{"compound": "WSSe/MoxW1−xS2 (x = 0.25) van der Waals heterostructure", "method": "HSE06 with r2SCAN's spin-orbit shift", "calculated bandgap of Mo0.25W0.75S2 [eV]": 2.05, "calculated bandgap of WSSe [eV]": 1.90}
{"compound": "Mg(OH)2/WS2 van der Waals heterostructure", "method": "HSE06 with r2SCAN's spin-orbit shift", "calculated bandgap of WS2 [eV]": 2.04, "calculated bandgap of Mg(OH)2 [eV]": 4.69}